Computed values

| formula | symmetry | system | method | result |
|---|---|---|---|---|
| MoAl12(2 1 1) surface | Im-3 | a half-occupied layer of Al termination above Al | r²SCAN | outward relaxation of surface Al atoms relative to the slab center -0.22 angstrom |
| cubic NiP2 | Pa-3 | (100) surface, ending in P over Ni | r²SCAN | outward relaxation of surface P atoms relative to the slab center -0.31 angstrom |
| Pd5Al3 | Pbam | (010) surface, ending in Pd over Al | r²SCAN | outward relaxation of surface Pd atoms relative to the slab center -0.16 angstrom |
| HfNi2Si2(0 0 1) surface | I4/mmm | a half-occupied layer of Hf termination above Si | r²SCAN | outward relaxation of surface Hf atoms relative to the slab center -0.44 angstrom |